At the DFT (r2SCAN) level, monoclinic ScCN (C2/m, No. 12) (using the ThCN cell parameters) shows a computed band gap Eg of 0.00 eV. At the DFT (PBE) level, orthorhombic MoSiC2 (Ima2, No. 46) shows a computed band gap Eg of 0.00 eV. At the HSE06@PBE level, wurtzite ZnO (+1.6% axial strain along [1-100] at fixed cross-section) shows a computed band gap Eg of 2.41 eV. When unstrained ZnO (wurtzite, P63mc) is measured, the band gap is 3.2 eV. At the DFT (PBEsol) level, rutile-type CaBr2 (+2% axial strain along [110] at fixed cross-section) shows a computed band gap Eg of 4.33 eV. At the PBE0 level, tetragonal CdK2F2Cl2 (P4/mmm, No. 123) shows a computed band gap Eg of 5.55 eV. At the GW (G0W0@PBE) level, SnSiC2 (P63mc) (-0.8% biaxial strain in the (0001) plane) shows a computed band gap Eg of 1.63 eV. At the PBE0@PBE level, Hf3ZrO8 (Pmm2) shows a computed band gap Eg of 7.11 eV. At the B3LYP level, monoclinic HfSSe (P2/m, No. 10) (-3% (100) biaxial strain) shows a computed band gap Eg of 1.19 eV. At the DFT (PBEsol) level, cubic GaMnPt2 (Fm-3m, No. 225) shows a computed band gap Eg of 0.00 eV. At the HSE06@PBE level, hexagonal GaS (initialized in the P63/mmc phase) shows a computed band gap Eg of 2.23 eV. In the lab, it shows a band gap of 2.5 eV. At the hybrid DFT (HSE06) level, monoclinic Y2LuLaO6 (Pm, No. 6) (-2% [010] uniaxial strain) shows a computed band gap Eg of 5.39 eV. At the HSE06@PBE level, tetragonal ZrHfSiGeO8 (I-4m2, No. 119) (+3% [110] uniaxial strain) shows a computed band gap Eg of 6.59 eV.